First-principles data

When Ta2Pt3S8 [Pbam, no. 55] is calculated with HSE, the calculated smallest valence-to-conduction band separation at the same k-point is 1.41 eV.